Relaxed structures from a DFT study of C substituting for Si at the Σ5 (210)[001] symmetric tilt grain boundary in diamond-cubic Si

They can include metastable forms and reference structures, such as a clean host or a free molecule. Learned potentials proposed many of the starting structures, and made any amorphous part.

A periodic cell (Si144), relaxed in r2SCAN:
144
Lattice="8.1664 6.0868 0 -8.1664 6.0868 0 0 0 29.2771" pbc="T T T"
Si -0.906 4.253 0.754
Si 4.538 4.253 0.753
Si 1.816 10.34 0.754
Si -7.686 6.137 1.102
Si -2.242 6.137 1.102
Si 3.202 6.137 1.102
Si 1.755 1.851 1.856
Si -0.967 7.938 1.856
Si 4.477 7.938 1.857
Si 0.382 3.615 2.576
Si -2.34 9.702 2.575
Si 3.104 9.702 2.575
Si -3.661 5.487 2.947
Si 1.783 5.487 2.947
Si 7.227 5.487 2.946
Si -5.017 7.292 3.642
Si 0.427 7.292 3.642
Si 5.871 7.292 3.642
Si -0.98 3.025 4.361
Si -3.702 9.112 4.361
Si 1.743 9.113 4.361
Si -2.336 4.89 4.828
Si 3.108 4.89 4.828
Si 0.386 10.977 4.828
Si -6.399 6.687 5.468
Si -0.955 6.687 5.469
Si 4.489 6.687 5.468
Si 0.411 2.412 6.146
Si -2.311 8.499 6.146
Si 3.134 8.499 6.146
Si -3.687 4.279 6.666
Si 1.758 4.279 6.666
Si -0.965 10.366 6.666
Si -5.056 6.083 7.313
Si 0.388 6.083 7.313
Si 5.832 6.083 7.313
Si -0.966 1.8 7.959
Si -3.688 7.887 7.958
Si 1.757 7.887 7.958
Si -2.312 3.667 8.479
Si 3.132 3.667 8.48
Si 0.41 9.754 8.479
Si -6.402 5.48 9.156
Si -0.957 5.48 9.156
Si 4.486 5.479 9.156
Si 0.382 1.189 9.798
Si -2.339 7.276 9.797
Si 3.105 7.276 9.798
Si -3.705 3.054 10.263
Si 1.738 3.054 10.264
Si -0.983 9.141 10.263
Si -5.022 4.874 10.982
Si 0.422 4.875 10.983
Si 5.866 4.875 10.983
Si -3.667 6.68 11.677
Si 1.777 6.681 11.678
Si 7.221 6.68 11.678
Si -2.345 2.465 12.05
Si 3.099 2.465 12.049
Si 0.376 8.552 12.05
Si -0.973 4.231 12.768
Si 4.471 4.23 12.768
Si 1.749 10.317 12.768
Si -7.692 6.031 13.524
Si -2.249 6.031 13.523
Si 3.196 6.031 13.523
Si 1.809 1.829 13.872
Si -0.913 7.915 13.871
Si 4.531 7.915 13.871
Si -0.001 3.211 14.631
Si -2.722 9.297 14.632
Si 2.722 9.296 14.631
Si -1.811 1.83 15.392
Si -4.533 7.917 15.392
Si 0.911 7.916 15.392
Si -3.198 6.033 15.741
Si 2.247 6.033 15.741
Si 7.691 6.033 15.741
Si -4.473 4.232 16.495
Si 0.972 4.232 16.495
Si -1.75 10.32 16.495
Si -3.099 2.469 17.214
Si 2.346 2.469 17.214
Si -0.377 8.556 17.213
Si -7.221 6.683 17.585
Si -1.777 6.684 17.585
Si 3.667 6.684 17.586
Si -5.866 4.878 18.281
Si -0.421 4.879 18.281
Si 5.023 4.879 18.281
Si -1.737 3.058 19
Si 3.707 3.058 19
Si 0.985 9.145 19
Si -0.381 1.194 19.466
Si -3.103 7.28 19.466
Si 2.341 7.281 19.466
Si -4.484 5.483 20.107
Si 0.96 5.483 20.107
Si 6.405 5.483 20.107
Si -3.128 3.671 20.784
Si 2.316 3.671 20.784
Si -0.406 9.758 20.784
Si 0.97 1.804 21.305
Si -1.752 7.891 21.305
Si 3.692 7.891 21.305
Si -5.827 6.087 21.951
Si -0.383 6.087 21.951
Si 5.061 6.087 21.951
Si -1.751 4.283 22.597
Si 3.693 4.283 22.597
Si 0.971 10.37 22.597
Si -0.405 2.416 23.118
Si -3.127 8.503 23.118
Si 2.317 8.503 23.118
Si -4.482 6.69 23.795
Si 0.962 6.69 23.795
Si 6.406 6.69 23.795
Si -3.1 4.893 24.436
Si 2.344 4.893 24.436
Si -0.378 10.98 24.436
Si 0.988 3.028 24.902
Si -1.734 9.115 24.902
Si 3.71 9.115 24.902
Si -5.862 7.294 25.621
Si -0.418 7.295 25.621
Si 5.026 7.295 25.622
Si -7.217 5.489 26.317
Si -1.773 5.489 26.317
Si 3.671 5.489 26.317
Si -0.372 3.617 26.688
Si -3.094 9.704 26.688
Si 2.35 9.704 26.688
Si -1.745 1.852 27.407
Si -4.467 7.939 27.407
Si 0.977 7.939 27.407
Si -3.192 6.138 28.162
Si 2.252 6.138 28.162
Si 7.697 6.138 28.162
Si -4.527 4.254 28.51
Si 0.917 4.254 28.51
Si -1.805 10.341 28.51
Si -2.717 2.873 29.271
Si 2.727 2.873 29.27
Si 0.005 8.96 29.27
